When Mo₃Nb₂W₂ (space group R3m, No. 160) (at p = 10 GPa) is calculated with r2SCAN+rVV10, the DOS near EF (about ±0.2 eV) is 0.733 states/eV per atom.
When Al₄Sr (space group I4/mmm, No. 139) is calculated with DFT-LDA, the DOS near EF (about ±0.2 eV) is 0.258 states/eV per atom.